Calculated properties

model SiOCH: methylated a-SiO2, 2.8 Si-CH3 nm⁻², 1.4 OH nm⁻², MoCl5 adsorbed on a full inhibitor layer of (dimethylamino)trimethylsilane (bound by SiMe3(NMe2) + H* → SiC3H9* + C2H7N; 0.7 per nm²), 1.45 nm² cell | HSE06-D3(BJ)//r2SCAN+rVV10 (remark: not checked against measurements; one patch of a glass that a learned potential made; the slab may have a lower form) | molecular adsorption energy (negative if bound) -0.75 eV
cubic Ru1 Si1 (space group Pm-3m, no. 221), vacancy on the Ru sublattice (V_Ru) | r2SCAN (remark: not checked against measurements) | migration volume 8.0 Å³ | Vineyard attempt frequency 1100 THz | magnitude of the saddle's imaginary frequency 5.9 THz
Co (0001), bare, reaction BuPO3H2 → C4H10O3P* + H* (by C-H scission; BuPO3H2 = butylphosphonic acid), 1.47 nm² cell | r2SCAN+rVV10 | C-H distance at the transition state (a bond that the reaction breaks) 1.58 Å | lower bound on the transition state's imaginary frequency 986 cm-1
H-terminated 4H-SiC(0001) (one H per surface Si), surface Si atom (bonded to 3 C, and to F of the adsorbate; 0.1 Å below the adsorbate-free surface's top heavy atom) beside reacted XeF2 (split into Xe (with no bond to the surface), HF (with H from the slab, with no bond to the surface) and F (on Si)), coverage 1.02 per nm² | r2SCAN ΔSCF on r2SCAN+rVV10 geometries (remark: its lab check passed, but had no case like this; other products may be lower) | core-level Si 2p3/2 binding energy (from the vacuum level of the adsorbate-free surface, calibrated to one measured line) 106.45 eV | core-level Si 2p3/2 binding-energy shift (relative to the substrate's own line) 0.82 eV | initial-state part of the Si 2p3/2 shift (relative to the substrate's own line) 0.42 eV | final-state (screening) part of the Si 2p3/2 shift (relative to the substrate's own line) 0.40 eV
amorphous InGaZnO4 with an amorphous SiO2 overlayer (model #2), In atom (bonded to 1 N at 2.12 Å and 5 O at 2.13 to 2.31 Å; bonded to the added N; 1.8 Å into the amorphous InGaZnO4 from the interface) at N on O's site with added H (charge 0; 0.6 Å into the amorphous InGaZnO4 from the interface) in a stack | r2SCAN ΔSCF on HSE06 geometries (remark: atoms' shifts narrowly missed their lab check; one small model of the interface) | core-level In 3d binding-energy shift (relative to the mean line inside the amorphous InGaZnO4 without the defect) -0.01 eV
InGaZnO4 (space group P2/m), Sn on In's site next to a vacancy of In, Ga and Zn ordered in rows, charge -1, spin 1/2, on the In site with 6 O at a mean 2.19 Å and the In site with 6 O at a mean 2.19 Å, about C1 symmetry, nucleus: In with 6 O at 2.14 to 2.22 Å, 5.07 Å from the atom with the most spin | PBEsol on HSE06 geometries (remark: the isotropic part lacks core polarization) | isotropic ¹¹⁵In hyperfine coupling a -5.55 MHz | axial ¹¹⁵In hyperfine coupling b (A∥ = a + 2b) 0.21 MHz
β-Si3N4 (0001) with surface densities of 6.0 nm⁻² for NH2 and 6.0 nm⁻² for NH, Al atom (in AlCl2; bonded to 2 Cl, and to 3 N of the surface) of the adsorbed product of the step N-H* + AlCl3 → N-AlCl2* + HCl, coverage 0.67 per nm² | r2SCAN+rVV10 (remark: the product may have lower forms) | bond length Al-Cl 2.20 Å | shortest bond length Al-N (to the surface) 1.85 Å | longest bond length Al-N (to the surface) 2.18 Å | height above the adsorbate-free surface's top heavy atom 0.2 Å
clean (100)-oriented TiN surface, C atom (in CH3O2S; bonded to 3 H and S) of reacted MeSO3H (split into CH3O2S (on Ti) and OH (on Ti)), coverage 0.86 per nm² | r2SCAN ΔSCF on r2SCAN+rVV10 geometries (remark: its lab check passed, but had no case like this; other products may be lower; the hole is probably overscreened in this small cell) | core-level C 1s binding energy (from the Fermi level, calibrated to one measured line) 286.10 eV
Si(100)-(2×1), with one F on each dimer atom, etch step (*O)2(*SiF)SiF + F(g) → (*O)(*SiF)SiF2 + *O• (F• breaking the Si-O back bond, from the Si side; O inserted in two of its back bonds), 1.18 nm² cell | r2SCAN+rVV10 (remark: its electronic state is in doubt; the saddle covers only a later part of the step) | zero-point correction to the activation barrier (from the start of the path) -0.02 eV | zero-point correction to the transition-state energy (relative to the separated reactants) 0.02 eV
bare RuAl(110), surface Al atom (bonded to 6 Ru and 4 Al, and to Br of the adsorbate; 0.1 Å below the adsorbate-free surface's top heavy atom) beside reacted HBr (split into Br (on Al and Ru) and H (on Ru)), coverage 1.00 per nm² | r2SCAN on r2SCAN+rVV10 geometries (remark: other products may be lower) | Bader charge of Al (ground state) 1.98 e | Bader charge of Al (with the core hole, counting its charge) 0.61 e
gas-phase reaction NbF4 → NbF3 + F | r2SCAN-D4//PBE0-D3(BJ) (remark: not checked against measurements; a ground state's spin is unsure) | bond dissociation enthalpy at 298 K 566.4 kJ/mol
monoclinic HfO2, Ru interstitial (Ru_i), net spin 1 μB at charge +1 and 0 μB at charge 0 | HSE06 (remark: such values missed their lab check) | emission width at 0 K (electron capture at charge +1) 0.47 eV